Simulation summary

We ran r²SCAN on CaY2Rh2 (P4/mbm, tetragonal) and found that its elastic constant (C11) is 106 GPa, its elastic constant (C12) is 62.3 GPa, its elastic constant (C13) is 72.0 GPa, its elastic constant (C33) is 90.2 GPa, its elastic constant (C44) is 27.3 GPa and its elastic constant (C66) is 27.6 GPa.

We ran r²SCAN on LaAuZn4 (Cmcm) and found that its nearest neighbours (Zn–Zn) is 2.48 Å, its nearest neighbours (Au–Zn) is 2.55 Å and its nearest neighbours (La–Zn) is 3.06 Å.

When antifluorite K2IrCl6 is calculated with HSE, the calculated band gap is 0.88 eV.

When Rb4Cd3Br10 (I4/mmm) is calculated with r2SCAN+rVV10, the hole mass (in the ab plane) is 1.7 m_e and the hole mass (along c) is 34 m_e.

We ran r2SCAN+rVV10 on PtTe2 (Pnma, orthorhombic) and found that its reflectance (450 nm) is 59 %, its reflectance (550 nm) is 61 %, its reflectance (633 nm) is 58 % and its reflectance (650 nm) is 59 %.

We ran r2SCAN+rVV10 shifted to the HSE06 gap on RbGaTe2 (I4/mcm, tetragonal) and found that its refractive index at 589 nm (across c) is 2.73 and its refractive index at 589 nm (along c) is 3.07.

We ran r2SCAN+rVV10 on RbNaB2Cl8 (R-3m, rhombohedral) and found that its calculated least direct gap is 5.96 eV.

When La7TcBr12 (R-3, rhombohedral) is calculated with r2SCAN+rVV10, the electrons per atom (filled shells, La 5d) is 1.9, the band centre from the valence band top (filled shells, La 5d) is -3.20 eV, the electrons per atom (filled shells, La 4f) is 0.2, the band centre from the valence band top (filled shells, La 4f) is -2.63 eV, the electrons per atom (filled shells, Tc 4d) is 6.2 and the band centre from the valence band top (filled shells, Tc 4d) is -1.67 eV.